Calculated properties

Nb1 O4 Zr1 (space group P21212, #18) | SevenNet-l3i5 (machine-learned potential) | lowest optical phonon at the zone centre (negative if imaginary): -134.0 cm⁻¹
cubic perovskite strontium titanium oxide, uniaxially strained by +1.5% along [111] | DFT-PBEsol | energy relative to the unstrained cell: 2.229 meV/atom | uniaxial stress, positive in tension: 4.118 GPa